Simulation summary

Within HSE06+rVV10 on r2SCAN+rVV10 geometries, one Ru adatom on free-standing monolayer 1H-MoS2 with two S vacancies, one per face at the closest possible separation, under 2% biaxial tensile strain (remark: not checked against measurements; assumes that the spin changes freely; leaving the opening costs more) is found to have a barrier to pass through the sheet from where it lands of 1.38 eV.
Within rev-vdW-DF2 on r2SCAN+rVV10 geometries, Fe adatom on a free-standing 1H-MoSe2 monolayer with two neighbouring V_Se2 column vacancies, top and bottom Se missing in each (remark: not checked against measurements; leaving the opening costs more) is found to have a barrier to pass through the sheet from where it lands of 0.43 eV and a barrier to pass through the sheet from its deepest site of 0.50 eV.
Within rev-vdW-DF2 on r2SCAN+rVV10 geometries, one Ti atom on suspended single-layer 1T-PtSe2 with a closest-spaced pair of V_Se, one per face (remark: not checked against measurements; may not be converged; a trap on the path costs more to leave) is found to have a barrier to pass through the sheet from where it lands of 0.34 eV.
one Cr atom on free-standing monolayer 1T-HfS2 with one S vacancy in the upper face was studied in rev-vdW-DF2 on r2SCAN+rVV10 geometries (remark: not checked against measurements; assumes that the spin changes freely), where its barrier to pass through the sheet from where it lands (from above) equals 1.86 eV and its barrier to pass through the sheet from where it lands (from below) equals 1.86 eV.
Within r2SCAN+rVV10, K adatom on a free-standing 1H-WSe2 monolayer with a V_Se2 column vacancy (top and bottom Se of the same column missing) (remark: not checked against measurements; the top is a crossing of two electronic states; the highest hop lies on one face, not in the crossing) is found to have a barrier to pass through the sheet from where it lands of 6.04 eV.
a single Ir atom on unsupported pristine trigonal-prismatic (1H) monolayer MoS2 at 4% equibiaxial tensile strain was studied in rev-vdW-DF2 on r2SCAN+rVV10 geometries (remark: not checked against measurements; a trap on the path costs more to leave), where its barrier to pass through the sheet from where it lands equals 1.00 eV.
one Ta atom on free-standing pristine monolayer 1H-WSe2 was studied in rev-vdW-DF2 on r2SCAN+rVV10 geometries (remark: not checked against measurements; a trap on the path costs more to leave; the highest hop lies on one face, not in the crossing; assumes that the spin changes freely), where its barrier to pass through the sheet from where it lands equals 0.31 eV.
Within HSE06+rVV10 on r2SCAN+rVV10 geometries, one Cr atom on a free-standing 1H-WSe2 sheet with an O impurity on one Se site of the upper surface (remark: not checked against measurements; assumes that the spin changes freely) is found to have a barrier to pass through the sheet from where it lands (from above) of 2.96 eV and a barrier to pass through the sheet from where it lands (from below) of 2.76 eV.
Within r2SCAN+rVV10, single Mg atom on suspended single-layer 1H-MoSe2 with one V_Se in the top face (remark: not checked against measurements; assumes that the spin changes freely) is found to have a barrier to pass through the sheet from where it lands (from above) of 4.17 eV and a barrier to pass through the sheet from where it lands (from below) of 2.97 eV.
one Li atom on an ideal, vacancy-free GaS ML membrane (freestanding) was studied in RPBE on r2SCAN+rVV10 geometries (remark: not checked against measurements), where its barrier to pass through the sheet from where it lands equals 1.17 eV.
one Cd atom on free-standing monolayer h-BN with a V_B + 3 O complex (single B vacancy, 3 rim atoms replaced by O) was studied in RPBE on r2SCAN+rVV10 geometries (remark: not checked against measurements), where its barrier to pass through the sheet from where it lands equals 4.86 eV.
lone cobalt atom on a free-standing one-layer 1T-HfSe2 membrane with one missing Se atom in the top face was studied in rev-vdW-DF2 on r2SCAN+rVV10 geometries (remark: not checked against measurements), where its barrier to pass through the sheet from where it lands (from above) equals 0.43 eV and its barrier to pass through the sheet from where it lands (from below) equals 1.54 eV.
Within RPBE on r2SCAN+rVV10 geometries, one Mn atom on free-standing graphene with a single C vacancy, at 4% biaxial tension (remark: not checked against measurements; leaving the opening costs more) is found to have a barrier to pass through the sheet from where it lands of 1.50 eV.
Ru adatom on a free-standing 1H-WSe2 monolayer with two neighbouring V_Se2 column vacancies, top and bottom Se missing in each was studied in rev-vdW-DF2 on r2SCAN+rVV10 geometries (remark: not checked against measurements; assumes that the spin changes freely; leaving the opening costs more), where its barrier to pass through the sheet from where it lands equals 0.09 eV.
one Ni adatom on free-standing monolayer 1H-MoS2 with a 21.8° pentagon/heptagon tilt grain boundary (S-S bonded) was studied in RPBE on r2SCAN+rVV10 geometries (remark: not checked against measurements; a trap on the path costs more to leave; leaving the opening costs more), where its barrier to pass through the sheet from where it lands equals 0.48 eV.
Within HSE06+rVV10 on r2SCAN+rVV10 geometries, single Mo atom on suspended single-layer 1H-MoS2 with one V_S in the top face (remark: not checked against measurements; from below, a trap on the path costs more to leave; assumes that the spin changes freely) is found to have a barrier to pass through the sheet from where it lands (from above) of 3.64 eV and a barrier to pass through the sheet from where it lands (from below) of 1.68 eV.
Within rev-vdW-DF2 on r2SCAN+rVV10 geometries, one Cs atom on free-standing graphene with a V1 defect (single C vacancy) (remark: not checked against measurements) is found to have a barrier to pass through the sheet from where it lands of 10.22 eV.
Within HSE06+rVV10 on r2SCAN+rVV10 geometries, one Cu atom on free-standing graphene with a single C vacancy whose 3 rim atoms are replaced by N (remark: not checked against measurements; leaving the opening costs more) is found to have a barrier to pass through the sheet from where it lands of 1.27 eV.
Within r2SCAN+rVV10, one Pb atom on substrate-free monolayer 1H-MoSe2 with a Mo-centred vacancy complex that includes all six Se neighbours, three from each face (remark: not checked against measurements; the empty opening is metastable; the atom falls into the opening, which then holds it) is found to have a barrier to pass through the sheet from where it lands of 0.00 eV.
one Ag atom on a suspended graphene membrane with a four-atom pore made by removing one C and the three atoms bonded to it was studied in RPBE on r2SCAN+rVV10 geometries (remark: not checked against measurements; leaving the opening costs more), where its barrier to pass through the sheet from where it lands equals 0.14 eV.
single Y atom on freestanding monolayer h-BN with one B vacancy was studied in rev-vdW-DF2 on r2SCAN+rVV10 geometries (remark: not checked against measurements; leaving the opening costs more), where its barrier to pass through the sheet from where it lands equals 3.37 eV.
single Mo adatom on a free-standing pristine 1T-HfSe2 monolayer was studied in r2SCAN+rVV10 (remark: not checked against measurements), where its barrier to pass through the sheet from where it lands equals 2.04 eV.
V/1H-WSe2 monolayer with one upper-face Se monovacancy (one V atom, no substrate) was studied in HSE06+rVV10 on r2SCAN+rVV10 geometries (remark: not checked against measurements; from below, a trap on the path costs more to leave), where its barrier to pass through the sheet from where it lands (from above) equals 3.30 eV and its barrier to pass through the sheet from where it lands (from below) equals 1.22 eV.
one Hf atom on free-standing monolayer GaS with one S vacancy in the upper face was studied in rev-vdW-DF2 on r2SCAN+rVV10 geometries (remark: not checked against measurements; a trap on the path costs more to leave; from below, a trap on the path costs more to leave; assumes that the spin changes freely; leaving the opening costs more), where its barrier to pass through the sheet from where it lands (from above) equals 2.07 eV and its barrier to pass through the sheet from where it lands (from below) equals 0.18 eV.
single Mo atom on bicrystalline freestanding monolayer h-BN, 21.8° tilt boundary, 5-7 ring structure with N-N bonds was studied in HSE06+rVV10 on r2SCAN+rVV10 geometries (remark: not checked against measurements; a trap on the path costs more to leave; from below, a trap on the path costs more to leave; the highest hop lies on one face, not in the crossing), where its barrier to pass through the sheet from where it lands (from above) equals 1.11 eV and its barrier to pass through the sheet from where it lands (from below) equals 1.09 eV.
one Na atom on free-standing pristine monolayer h-BN, at 6% biaxial tension was studied in HSE06+rVV10 on r2SCAN+rVV10 geometries (remark: not checked against measurements), where its barrier to pass through the sheet from where it lands equals 6.84 eV.
Within r2SCAN+rVV10, one Mo atom on free-standing monolayer 1T-HfS2 with two S vacancies, one in each face and as close as they can be (remark: not checked against measurements; assumes that the spin changes freely) is found to have a barrier to pass through the sheet from where it lands of 1.57 eV.
Within HSE06+rVV10 on r2SCAN+rVV10 geometries, one W atom on free-standing monolayer h-BN with a V_B + 3 O complex (single B vacancy, 3 rim atoms replaced by O) (remark: not checked against measurements; the top is a crossing of two electronic states; a trap on the path costs more to leave; assumes that the spin changes freely) is found to have a barrier to pass through the sheet from where it lands of 2.35 eV.
one W atom on free-standing pristine graphene, at 6% biaxial tension was studied in RPBE on r2SCAN+rVV10 geometries (remark: not checked against measurements; assumes that the spin changes freely), where its barrier to pass through the sheet from where it lands equals 2.43 eV.
Within RPBE on r2SCAN+rVV10 geometries, Fe adatom on free-standing graphene with a divacancy having 4 edge C atoms substituted by O (remark: not checked against measurements; a lower path may be missing; a trap on the path costs more to leave; assumes that the spin changes freely) is found to have a barrier to pass through the sheet from where it lands of 0.82 eV.
one Rh atom on free-standing pristine graphene, at 6% biaxial tension was studied in HSE06+rVV10 on r2SCAN+rVV10 geometries (remark: not checked against measurements), where its barrier to pass through the sheet from where it lands equals 3.92 eV.
single Ca adatom on a free-standing pristine 1T-TiS2 monolayer was studied in RPBE on r2SCAN+rVV10 geometries (remark: not checked against measurements), where its barrier to pass through the sheet from where it lands equals 3.94 eV.